Calculated properties

Task: estimate the ωB97M-V//r²SCAN+rVV10 result for atomic Cl adsorbed on α-cristobalite SiO2(101) with 4.9 F per nm² (coverage 0.61 per nm²) (remark: not checked against measurements).
Answer: adsorption energy (negative if bound) -0.12 eV and adsorption energy (against half a free Cl2 molecule) 1.13 eV

Q: What does DFT (r2SCAN) give for tin on the indium site with added hydrogen near the interface of a-HfO2 on a-In2O3 (0.3 Å into the amorphous In2O3 from interface 1) (remark: one site in one model; one charge is only metastable; its depth differs with its charge; the same calculation in HSE06 missed its lab check)?
A: The transition level above valence band of amorphous In2O3 (+2/+1) is 2.77 eV and the transition level above valence band of amorphous In2O3 (+2/0) is 2.15 eV.

Q: What does r²SCAN+rVV10 give for a surface Al atom (bonded to 6 Ni and 4 Al, and to Cl of the adsorbate; level with the adsorbate-free surface's top heavy atom; one of 2 alike) beside reacted SiH3Cl (split into SiH3 (on Ni) and Cl (on Al and Ni)) on pristine NiAl(110) (coverage 1.08 per nm²) (remark: other products may be lower)?
A: The shortest bond length Al-Ni is 2.44 Å, the longest bond length Al-Ni is 2.57 Å, the shortest bond length Al-Al is 2.81 Å, the longest bond length Al-Al is 2.93 Å and the bond length Al-Cl (to the adsorbate) is 2.50 Å.

Task: estimate the r²SCAN+rVV10 result for the reaction O-H* + Hf(NEtMe)4 → O-Hf(NEtMe)3* + HNEtMe (first ligand exchange) on hydroxylated monoclinic HfO2(001) with 7.6×10¹⁴ cm⁻² bridging OH groups (1.06 nm² cell) (remark: crowded by its periodic images).
Answer: zero-point correction to the adsorption energy before reaction -0.01 eV

Q: What does RPBE//rev-vdW-DF2 give for Ir(CH3C(O)CC(CH3)O)(cod) adsorbed on Ir(111) (cod: 1,5-cyclooctadiene) (remark: the same calculation in rev-vdW-DF2 missed its lab check)?
A: The formation energy (against Ir(s), CH4(g), H2O(g) and H2(g)) is 16.17 eV.

Q: What does ωB97M-V//ωB97X-D3(BJ) give for gaseous MnS⁻ (septet, anion of: manganese monosulfide) (remark: the quintet is spin-contaminated, so the true gap may differ much; a ground state's spin is unsure)?
A: The electronic energy of the quintet relative to the septet is 0.02 eV.

Q: What does r²SCAN-D4//ωB97X-D3(BJ) give for the gas-phase dissociative electron attachment e⁻ + MoCp2Me2 → MoCpMe2 + Cp⁻ (remark: not checked against measurements; a ground state's spin is unsure)?
A: The thermochemical threshold energy at 0 K is 1.75 eV.

Task: estimate the transition-state theory on HSE06-D3(BJ)//r²SCAN+rVV10 result for the reaction O-[C3H9Si]* + Hf(NMe2)4 → O-Hf(NMe2)3* + [C3H9Si]NMe2 (Hf(NMe2)4 = tetrakis(dimethylamido)hafnium) at a full inhibitor layer of (dimethylamino)trimethylsilane (bound by SiMe3(NMe2) + H* → SiC3H9* + C2H7N; 3.4 per nm²), less one molecule per cell, on a-InGaZnO4 with a surface OH coverage of 6.9 per nm² (1.16 nm² cell, gas at 10 Pa) (remark: not checked against measurements; one patch of a glass that a learned potential made; the slab has a lower form; with estimated vibrations).
Answer: log10 of the net rate per site in s⁻¹, ignoring competing reactions (150 °C) -30.4, log10 of the net rate per site in s⁻¹, ignoring competing reactions (250 °C) -25.8 and log10 of the net rate per site in s⁻¹, ignoring competing reactions (350 °C) -22.7

Task: estimate the DFT (LDA) result for Gd,Sc-codoped polar orthorhombic (Pca2_1) HfO2 with Gd on 3.12% and Sc on 3.12% of the cation sites and compensating vacancies on 1.56% of the O sites (stress-free, one quasi-random Hf30GdScO63 cell) (remark: not checked against measurements).
Answer: Hill bulk modulus 232 GPa and Hill shear modulus 111 GPa

Q: What does RPBE//r²SCAN+rVV10 give for the etch step (*Si)SiF3 + HF(g) + NH3(g) → *SiH + NH3(g) + SiF4(g) (HF breaking the last Si-Si back bond, with NH3 as the proton's relay; once the site has reacted with 2 HF) on Si(110), with one H on each top Si atom (1.25 nm² cell) (remark: not checked against measurements; may include the relief of strain in an etched pit)?
A: The reaction energy (from the separated reactants to the separated products) is -3.29 eV, the reaction energy (from the separated reactants to the adsorbed products, before desorption) is -3.07 eV and the desorption energy of both gaseous products is -0.22 eV.

Task: estimate the RPBE//r²SCAN+rVV10 result for the reaction O-H* + AlMe2(OiPr) → O-AlMe(OiPr)* + CH4 (first ligand exchange) on hydroxylated monoclinic ZrO2(001) with 7.5×10¹⁴ cm⁻² bridging OH groups (1.07 nm² cell) (remark: not checked against measurements).
Answer: adsorption energy before reaction (negative if bound) -0.64 eV, reaction energy (from the separated reactants to the separated products) -1.44 eV, reaction energy (from the separated reactants to the separated products, at the best site found) -2.55 eV, reaction energy (from the separated reactants to the adsorbed products, before desorption) -1.35 eV and desorption energy of the gaseous product -0.08 eV

Task: estimate the ωB97M-V//ωB97X-D3(BJ) result for gaseous SiCp (name: (cyclopentadienyl)silicon).
Answer: ground-state spin multiplicity 2

Q: What does harmonic transition-state theory on optB88-vdW//rev-vdW-DF2 give for the reaction Al(N(CH3)2)2(CH3)* → Al(N(CH3)2)(CH3)* + N(CH3)2* on Al-terminated γ-TiAl(110) (remark: the same calculation in rev-vdW-DF2 missed its lab check on barriers)?
A: The log10 of the forward rate constant in s⁻¹ (200 °C) is 5.3, the log10 of the forward rate constant in s⁻¹ (300 °C) is 6.7, the log10 of the forward rate constant in s⁻¹ (400 °C) is 7.7, the log10 of the backward rate constant in s⁻¹ (300 °C, per site at unit coverages) is 6.4 and the log10 of the reaction probability per collision from the gas (300 °C) is 0.0.

Q: What does DD-r²SCAN give for an arsenic–boron defect pair (As_Si–B_Si) in 4H-SiC (in its lowest form at each charge) (remark: not checked against measurements)?
A: The lowest principal value of the elastic dipole (positive if it expands the crystal) (charge 0) is -6.8 eV, the middle principal value of the elastic dipole (positive if it expands the crystal) (charge 0) is -6.8 eV and the highest principal value of the elastic dipole (positive if it expands the crystal) (charge 0) is -6.2 eV.

Task: estimate the HSE06 on r²SCAN+rVV10 geometries result for Al0.83Sc0.17N (wurtzite), Ga content 16.7% of cation sites (stress-free, one quasi-random Al32Sc8Ga8N48 cell, lowest unconstrained path found for polarization reversal in 48 formula units).
Answer: calculated band gap (at the transition state) 4.30 eV

Task: estimate the DFT (r2SCAN) result for Ti on Ga's site in wurtzite GaN (P63mc) (charge +1).
Answer: distance from Ti to N (the 4 nearest N) 1.93 Å and stretching force constant between Ti and N (the 4 nearest N) 12.3 eV/Å²

Q: What does ωB97M-V without VV10//ωB97X-D3(BJ) give for gaseous Si(iBu)Cl3 (name: trichloro(isobutyl)silane)?
A: The dipole moment is 2.23 D.

Q: What does rev-vdW-DF2//r²SCAN+rVV10 give for the reaction F(g) → F(surface) on Al(100) + 0.8 F/nm² (adsorbed on the bare surface) (1.27 nm² cell) (remark: r2SCAN+rVV10 missed its lab check)?
A: The mean reaction energy (from zero up to this coverage) is -5.37 eV.

Task: estimate the RPBE on r²SCAN geometries result for one impact of a neutral 25 eV Cl atom on bare Ru(0001) (incident along the normal, aimed at a point 0.1 Å from the highest Ru atom, on a line that passes 0.10 Å from Ru at the top and 1.48 Å from Ru 2.0 Å below the top, slab at 0 K, at the moment of the greatest force on the projectile) (remark: not checked against measurements; one trajectory, not a mean).
Answer: potential energy (relative to the slab at rest and the projectile far away) 19.25 eV

Task: estimate the r²SCAN-D4//ωB97X-D3(BJ) result for the gas-phase dissociative ionization e⁻ + AlMe2(OiPr) → AlMe2⁺ + OiPr + 2 e⁻ (remark: not checked against measurements).
Answer: thermochemical threshold energy at 0 K 11.06 eV

Task: estimate the hybrid DFT (HSE06) result for Cl on N's site in wurtzite AlN (P63mc) (charge +1, spin 1/2, about Cs symmetry, nucleus: Al with 4 N at 1.86 to 1.90 Å, 4.91 Å from the atom with the most spin, mean of 2 alike) (remark: the isotropic part lacks core polarization).
Answer: isotropic ²⁷Al hyperfine coupling a 35.4 MHz and axial ²⁷Al hyperfine coupling b (A∥ = a + 2b) 1.58 MHz

Q: What does hybrid DFT (HSE06) give for an O vacancy in an Mo(110)/monoclinic HfO2(010)/Mo(110) stack (7.1 Å from the electrode's outer plane at interface 2, in the monoclinic HfO2, at a site bonded to 3 Hf, 9.4×10¹³ per cm²) (remark: one site in one model)?
A: The charge state at the electrode's Fermi level is 0.00 e, the number of Bader electrons that the electrode gains from the defect is 0.01 and the shortest distance across the vacancy, Hf-Hf is 3.31 Å.

Q: What does PBEsol ΔSCF on HSE06 geometries give for an Al atom (bonded to 4 O at 1.75 to 1.81 Å; 4.8 Å into the amorphous Al2O3 from the interface) in a stack of a-Al2O3/a-SiO2 stack (remark: atoms' shifts narrowly missed their lab check; one small model of the interface; the frozen core made Al's shifts 12% off in test molecules)?
A: The core-level Al 2p binding-energy shift (relative to the mean line inside the amorphous Al2O3) is 0.32 eV, the initial-state part of the Al 2p shift (relative to the mean line inside the amorphous Al2O3) is 0.29 eV and the final-state (screening) part of the Al 2p shift (relative to the mean line inside the amorphous Al2O3) is 0.03 eV.

Task: estimate the r²SCAN-D4//PBE0-D3(BJ) result for the gas-phase reaction CH3NC(CH3)NCH2 → CH3CNCH3 + CH2N (remark: not checked against measurements).
Answer: reaction enthalpy at 298 K 288.7 kJ/mol

Q: What does hybrid DFT (HSE06) give for Si on B's site in zinc-blende BP (F-43m) (remark: a further charge may be stable; this method missed its lab check)?
A: The highest stable charge is 1 e and the lowest stable charge is 0.00 e.

Task: estimate the LDA on r²SCAN+rVV10 geometries result for a (010)-oriented freestanding β-Ga2O3 (C2/m) film 10 cation layers thick (indexed on a 12.2 × 3.0 × 5.8 Å cell, with 3 × (O replaced by NH) on each face per 69 Å² cell) (remark: not checked against measurements; sensitive to the arrangement of H).
Answer: magnitude of the difference between its faces' vacuum levels 0.00 eV

Q: What does HSE06 on r²SCAN geometries give for an La atom dissolved interstitially in amorphous LaAlO3 (charge +3, mean over cells) (remark: not checked against measurements; a learned potential made the glass)?
A: The barrier to migrate 10 Å from its lowest site is 4.15 eV.

Q: What does ωB97M-V//PBE0-D3(BJ) give for the gas-phase reaction InCl2(NHMe) → InHCl2 + HN=CH2 (remark: not checked against measurements)?
A: The activation enthalpy at 298 K (one step) is 164.0 kJ/mol, the Gibbs energy of activation at 298 K and 1 bar (one step) is 168 kJ/mol, the Gibbs energy of activation at 500 K and 1 bar (one step) is 170 kJ/mol and the Gibbs energy of activation at 700 K and 1 bar (one step) is 171 kJ/mol.

Task: estimate the binary-encounter-Bethe (BEB) theory on Hartree-Fock orbitals with an ωB97M-V threshold result for gaseous GaMe2(SiMe3) (name: dimethyl(trimethylsilyl)gallium) (remark: not checked against measurements).
Answer: total electron-impact ionization cross section at 70 eV 21.4 Å², total electron-impact ionization cross section at 100 eV 20.6 Å², total electron-impact ionization cross section at 200 eV 16.1 Å², total electron-impact ionization cross section at 500 eV 9.48 Å² and total electron-impact ionization cross section at 1000 eV 5.79 Å²

Q: What does a mean-field microkinetic model on r²SCAN+rVV10//rev-vdW-DF2 (worse than guessing on published processes) give for thermal ALD of PtSi on Si-terminated PtSi(011) (axes b < a < c) from Pt(CH2CHCH2)2, then SiCl4, then H2 (doses: 10 Pa for 2 s then 100 Pa for 10 s then 100 Pa for 10 s, with 5 s purges) (remark: this model missed its lab check; growth from the precursor alone may be false; the model has no sink for the precursor's carbon, so any that stays limits growth; saturation is unsure, as dense layers rebuild the surface; no growth of PtSi, with solid C favoured; that may be false, as this functional puts deposition too far uphill; not yet steady)?
A: The net Pt growth per cycle (200 °C) is 0.00 atoms/nm² and the net Si growth per cycle (200 °C) is 0.00 atoms/nm².

Q: What does DFT (r2SCAN) give for F_O in the Pt(111)/a-HfO2/Pt(111) stack (2.7 Å from the electrode's outer plane at interface 1, at a site bonded to 2 Hf + 1 Pt, 9.9×10¹³ per cm²) (remark: one site in one model; only its sign was checked against measurements)?
A: The shift of the electron barrier (positive if the effective work function rises) is -0.01 eV.

Q: What does DFT (r2SCAN) give for an In atom (bonded to 5 O at 2.09 to 2.21 Å) in amorphous In-Zn oxide (In:Zn = 2:1) (defect-free, quenched sample 2) (remark: such values missed their lab check, which had only other elements; a learned potential made the glass)?
A: The quadrupole coupling C_Q of ¹¹⁵In is 316 MHz and the field-gradient asymmetry η is 0.22.